Calculated properties

HSEsol predicts that tetragonal BaTiO₃ in P4mm has a calculated min. direct gap of 3.643 eV. When it is measured, the smallest direct gap is 3.05 eV (298 K, optical absorption).